Calculated properties

* SrAl3(BO3)4 in R32: r²SCAN magnetic moment 0.1 Bohr magnetons per atom
* Sr6Cr2RuO12 in P-1: r2SCAN+U magnetic moment 0.1 Bohr magnetons per atom
* Rb2NaCrF6 in Fm-3m: r2SCAN+U magnetic moment 0.3 Bohr magnetons per atom
* Ni9SnSi2 in P4/mmm: r²SCAN magnetic moment 0.0 Bohr magnetons per atom
* Bi3Mn2Sb3O14 in R-3m: r2SCAN+U magnetic moment 0.0 Bohr magnetons per atom
* Gd6MnSi2S14 in P3: r²SCAN magnetic moment 0.0 Bohr magnetons per atom
* ZrFe5Al7 in Imm2: r²SCAN magnetic moment 0.8 Bohr magnetons per atom
* YAg6F12 in R-3: r²SCAN magnetic moment 0.2 Bohr magnetons per atom
* Ra2Cu2NpSe5 in C2/m: r2SCAN+rVV10 magnetic moment 0.0 Bohr magnetons per atom
* Sr2AcCoO5 in I4/mcm: r2SCAN+U magnetic moment 0.0 Bohr magnetons per atom
* Cs4FeO3 in P-1: r2SCAN+U+rVV10 magnetic moment 0.0 Bohr magnetons per atom
* cesium manganese iodide in P63/mmc: r2SCAN+U+rVV10 magnetic moment 0.0 Bohr magnetons per atom
* CaAg2CoF6 in P21/c: r2SCAN+U magnetic moment 0.3 Bohr magnetons per atom
* MgCrTi(PO4)3 in R3c: r2SCAN+U magnetic moment 0.2 Bohr magnetons per atom
* Gd3ReO7 in Cmcm: r²SCAN magnetic moment 0.0 Bohr magnetons per atom
* Li2YbTa2O7 in I4/mmm: r²SCAN magnetic moment 0.0 Bohr magnetons per atom